Calculated properties

rhombohedral YAgO2 in R-3m, no. 166 was studied in r2SCAN, without spin-orbit coupling, over all directions, where its CBM effective mass equals 0.65 mₑ.
LiSbO3 in Pnna was studied in r2SCAN+rVV10, without spin-orbit coupling, over all directions, where its CBM effective mass equals 0.44 mₑ.
Within HSE06 with spin-orbit coupling where it matters, over all directions, tetragonal Zn3BeAl8O16 in P-4m2, no. 115 is found to have a CBM effective mass of 0.41 mₑ.
monoclinic Ca3Mn2(CN2)5 in C2/m, no. 12 was studied in r2SCAN+rVV10, where its CBM effective mass equals 2.00 mₑ.
Within r2SCAN, Bi4Ge3O12 in I-43d is found to have a CBM effective mass of 1.75 mₑ.
Within r2SCAN+rVV10, trigonal TlGa2(BO3)3 in P-3c1, no. 165 is found to have a CBM effective mass of 0.69 mₑ.
rhombohedral InGa3(BO3)4 in R32, no. 155 was studied in r2SCAN+rVV10, where its CBM effective mass equals 0.49 mₑ.
Within r2SCAN, without spin-orbit coupling, over all directions, cubic Na3B3C20 in Pm-3n, no. 223 is found to have a CBM effective mass of 1.93 mₑ.
Within r2SCAN+rVV10, monoclinic ScSbO4 in P2_1/c, no. 14 is found to have a CBM effective mass of 0.50 mₑ.
Within r2SCAN+rVV10, without spin-orbit coupling, over all directions, hexagonal Ac3CuSiSe7 in P6_3, no. 173 is found to have a CBM effective mass of 0.75 mₑ.
Within HSE06 with spin-orbit coupling where it matters, over all directions, monoclinic CaAl3BO7 in C2, no. 5 is found to have a CBM effective mass of 0.47 mₑ.
rhombohedral NaAlS2 in R-3m, no. 166 was studied in r2SCAN+rVV10, without spin-orbit coupling, over all directions, where its CBM effective mass equals 0.43 mₑ.